DFT results

* O-vacancy defect near the HfO<sub>2</sub>(100) (orthorhombic)/SiO<sub>2</sub> (amorphous) interface, 1.8 Å into orthorhombic HfO<sub>2</sub> from interface 2, site bonded to 3 Hf: TASK (remark: one site in one model; shallow levels aren't counted) equilibrium defect charge state for E<sub>F</sub> at the orthorhombic HfO<sub>2</sub> VBM 2 e, thermodynamically stable charge state at E<sub>F</sub> = E<sub>CBM</sub> of orthorhombic HfO<sub>2</sub> -2 e